We ran r²SCAN + SOC on electrons in orthorhombic cobalt antimony sulfide (CoSbS) (Pbca) (remark: The undoped crystal's own electrons and holes change the coefficient by 10 μV/K or more up to 10¹⁹ per cm³ at 600 K and up to 10²⁰ at 900 K, and the second set's often at heavier doping and lower temperature too. Those values hang on the gap, and on giving electrons and holes the same relaxation time. r2SCAN usually makes a gap too narrow) and found that its highest power factor over relaxation time (600 K) is 44 ×10¹⁰ W/(m K² s) and its highest power factor over relaxation time (900 K) is 63 ×10¹⁰ W/(m K² s). When holes in orthorhombic CuAlSeS (I2₁2₁2₁) is calculated with HSE06 + SOC, the highest power factor over relaxation time (300 K) is 21 ×10¹⁰ W/(m K² s), the highest power factor over relaxation time (600 K) is 53 ×10¹⁰ W/(m K² s) and the highest power factor over relaxation time (900 K) is 71 ×10¹⁰ W/(m K² s). When electrons in tetragonal TiFe₄Si₃ (P4/mmm) is calculated with HSE06 + SOC, the highest power factor over relaxation time (300 K) is 39 ×10¹⁰ W/(m K² s), the highest power factor over relaxation time (600 K) is 62 ×10¹⁰ W/(m K² s) and the highest power factor over relaxation time (900 K) is 68 ×10¹⁰ W/(m K² s). When electrons in monoclinic C₁₀H₁₄CuIS₂ (C2/m) is calculated with r²SCAN + SOC, the highest power factor over relaxation time (600 K) is 6.0 ×10¹⁰ W/(m K² s) and the highest power factor over relaxation time (900 K) is 4.9 ×10¹⁰ W/(m K² s).